DFT results

1. TaSe2 in P-6m2, Cd substituting for Ta (site 3 of 3), 1 in 12: SevenNet-l3i5 (machine-learned potential) (remark: doubtful: it includes the strain energy of another functional's geometry) substitution energy E<sub>sub</sub> 2.1 eV
2. WAl in Fd-3m, (110) surface, 8.8-Å-thick slab: DFT-LDA work function Φ 4.7 eV
3. YSc<sub>4</sub>AlN<sub>6</sub> in P3m1: PET-OMat-S+D3(BJ) (machine-learned potential) mean atomic volume 11 Å³/atom
4. Co<sub>3</sub>Al<sub>4</sub> in R-3m, (10-11) surface, 6.8-Å-thick slab: r²SCAN net magnetic moment μ 0.3 μB/atom
5. ScMnPt<sub>2</sub> in I4/mmm, (100) surface, 4.1-Å-thick slab: r²SCAN+rVV10 work function Φ 4.1 eV
6. Hf<sub>3</sub>P in I-4: GGA-PBEsol formation energy per atom -0.8 eV/atom
7. Rb4RhO5 in I4, F substituting for O (site 1 of 2), 1 in 15: N12 net spin magnetisation per cell 7.999 Bohr magnetons, largest single-site spin moment (m<sub>max</sub>) 1.242 Bohr magnetons
8. CaNiGa6 in P4/mmm, Al substituting for Ga (9-fold site), 1 in 24: r²SCAN+SOC (remark: doubtful: it includes the strain energy of another functional's geometry) substitution energy E<sub>sub</sub> -0.2 eV
9. Y<sub>8</sub>Bi<sub>3</sub>SbTe<sub>4</sub> in R-3m: DFT-LDA density of electronic states g(E) within roughly 0.4 eV on either side of the Fermi level 0.423 states/eV per atom
10. Sc<sub>5</sub>SiSe<sub>4</sub> in I4/m, (100) surface, 8.6-Å-thick slab: HSEsol (remark: doubtful: it includes the strain energy of another functional's geometry) surface formation energy 1.0 J/m2
11. Ag<sub>5</sub>Cu<sub>2</sub> in C2/m: GGA-PBEsol formation energy per atom 0.1 eV/atom
12. Cs<sub>2</sub>Pt<sub>3</sub>Te<sub>4</sub> in Fmmm, (110) surface, 12.1-Å-thick slab: HSE (remark: doubtful: it includes the strain energy of another functional's geometry) surface formation energy 0.7 J/m2
13. Ca<sub>5</sub>Ir<sub>3</sub>S<sub>6</sub>O<sub>6</sub> in P-62m: r²SCAN highest Γ-point phonon frequency of the simulation cell 539.4 cm^-1, largest single-site spin moment (m<sub>max</sub>) 0.562 Bohr magnetons, E<sub>mix</sub> (ref. Ca<sub>5</sub>Ir<sub>3</sub>O<sub>12</sub> and Ca<sub>5</sub>Ir<sub>3</sub>S<sub>12</sub>, both P-62m) 278.7 meV per atom
14. delafossite PdCoO<sub>2</sub>: vdW-DF2 density of electronic states g(E) within roughly 0.4 eV on either side of the Fermi level 0.346 states/eV per atom
15. 2H-silver aluminum oxide, W<sub>Al</sub> defect, 1-in-8 replacement: r²SCAN unit-cell edge length a 2.914 Å, unit cell dimension c 12.44 Å, average distance from the dopant site to its 6 nearest neighbors 2.038 Å, relative change in volume per atom 3.869 %
16. Fe<sub>2</sub>PtNi in I-4m2, (100) surface, 7.3-Å-thick slab: HSE (remark: doubtful: it includes the strain energy of another functional's geometry) surface formation energy 1.9 J/m2